Simulation summary

PBEsol run on rhombohedral TiW6Al in R-3m (remark: without LO-TO splitting) finished: top optical phonon = 317 cm⁻¹
MACE-MPA-0 (machine-learned potential) run on Sn3Sb2Se3Te3 in C2/m (remark: without LO-TO splitting) finished: top optical phonon = 129 cm⁻¹
PET-OMat-S (machine-learned potential) run on tetragonal ZrCo2SiGe in I4mm (remark: without LO-TO splitting) finished: top optical phonon = 473 cm⁻¹
PET-OMAD-S (machine-learned potential) run on triclinic Ga3BPAs2Sb in P1 (remark: without LO-TO splitting) finished: top optical phonon = 614 cm⁻¹
SevenNet-0+D3(BJ) (machine-learned potential) run on Ba5Bi2OTe in P4/mmm (remark: without LO-TO splitting) finished: top optical phonon = 241 cm⁻¹
MACE-MPA-0 (machine-learned potential) run on orthorhombic Al2BiSbO8 in Immm (remark: without LO-TO splitting) finished: top optical phonon = 710 cm⁻¹
PET-OMAD-S (machine-learned potential) run on rhombohedral RbZnSeH in R-3m (remark: without LO-TO splitting) finished: top optical phonon = 1630 cm⁻¹
PET-MAD-S 1.6 (machine-learned potential) run on tetragonal Li3BiTe4 in I4/mmm (remark: without LO-TO splitting) finished: top optical phonon = 216 cm⁻¹
PET-OMAD-S (machine-learned potential) run on trigonal Pb2Cd3SnS6 in P3m1 (remark: without LO-TO splitting) finished: top optical phonon = 244 cm⁻¹
PBEsol run on trigonal InCdTiCl6 in P312 (remark: without LO-TO splitting) finished: top optical phonon = 295 cm⁻¹
PET-OMat-S (machine-learned potential) run on Mo3Ru4Ti in I4/mmm (remark: without LO-TO splitting) finished: top optical phonon = 274 cm⁻¹
SevenNet-0 (machine-learned potential) run on ZrMn6GaPb5 in P-6m2 (remark: not the ground state; without LO-TO splitting) finished: top optical phonon = 260 cm⁻¹